DFT results

Within r2SCAN+rVV10, GaB5N3As3 (space group P3m1, no. 156) (under an applied pressure of 4.5 GPa) is found to have an average DOS within approximately ±0.4 eV of the Fermi level of 0.105 states/eV per atom.
Within GGA-PBE, AgCuGa2Se4 (space group I-4, no. 82) (-1% (001) biaxial strain) is found to have an atomic volume of 24.0 A^3/atom.
Within GFN1-xTB (tight binding), PbSi7C4 (space group P3m1) is found to have an atomic volume of 15.6 A^3/atom.
Within GGA-PBE, PdMnO2 (space group P4/mmm) is found to have an average DOS within approximately ±0.4 eV of the Fermi level of 0.438 states/eV per atom and a largest atomic spin magnetic moment of 4.338 μ_B.
Within PET-OMAD-S (machine-learned potential), zinc-blende AlP (space group F-43m, no. 216) is found to have an atomic volume of 20.5 A^3/atom.
Within GGA-PBEsol, chalcopyrite CuAlSe2 (-1.5% (001) biaxial strain) is found to have a lattice parameter a of 5.478 Å, a c lattice constant of 11.24 Å, a mass per unit volume of 4.892 g/cm3, a mean nearest-neighbour distance of 2.388 Å, a shortest Cu nearest-neighbour distance of 2.383 Å and a largest Cu–ligand distance in the first coordination shell of 2.383 Å. In experiments on unstrained CuAlSe2 (chalcopyrite, I-42d), a = 5.617, c = 10.92 Å (298 K) and the density is 4.7 g/cm³.
delta-WN (space group P-6m2) (+3% biaxial strain in the (0001) plane) was studied in GGA-PBE, where its average DOS within approximately ±0.2 eV of the Fermi level equals 0.533 states/eV per atom, its ⟨vF⟩ equals 6.651 10⁵ m/s, its ΔE vs. the undeformed cell equals 33.15 meV per atom and its mean in-plane stress (negative in compression) equals 16.17 GPa.
Within GGA-PBEsol, SnSiO4 (space group C2/m) (-2% biaxial strain in the (100) plane) is found to have an atomic volume of 18.7 A^3/atom.
GaBN2 (space group P-6m2, no. 187) was studied in LDA, where its elastic stiffness constant C33 equals 24.59 GPa, its elastic stiffness constant C44 equals 1.01 GPa and its Voigt-Reuss-Hill Poisson ratio ν_VRH equals 0.390.
Within PET-MAD-S 1.6 (machine-learned potential), alpha-NaAlH4 is found to have a lowest zone-centre optic mode frequency (negative when imaginary) of 122.2 cm-1.
CrFeCo2N4 (space group Cm, no. 8) (-0.5% (001) biaxial strain) was studied in LDA, where its average DOS within approximately ±0.2 eV of the Fermi level equals 0.719 states/eV per atom.
Within GGA-PBE, Ti4Nb2C3N3 (space group Pm, no. 6) (+1.6% equibiaxial strain in (001), other strain components zero) is found to have an average DOS within approximately ±0.4 eV of the Fermi level of 0.347 states/eV per atom.
orthorhombic ZnSiN2 was studied in PET-MAD-S 1.6+D3(BJ) (machine-learned potential), where its atomic volume equals 10.2 A^3/atom.
Nb2S5 (space group P2/m) (at 3 GPa) was studied in PET-MAD-S 1.6 (machine-learned potential), where its atomic volume equals 24.2 A^3/atom.
Within r²SCAN, rock-salt ZnS (space group Fm-3m) is found to have a mass per unit volume of 4.984 g/cm3, a mean nearest-neighbour distance of 2.532 Å, a lattice parameter a of 5.064 Å and a minimum Zn–neighbor distance d_min of 2.532 Å. In the lab, ZnS (wurtzite, P63mc) shows a density of 4.075 g/cm³.
Within GGA-PBE, La2ScRuO6 (space group P4/mmm, no. 123) (under an applied pressure of 6 GPa) (remark: doubtful) is found to have a largest atomic spin magnetic moment of 0.572 μ_B.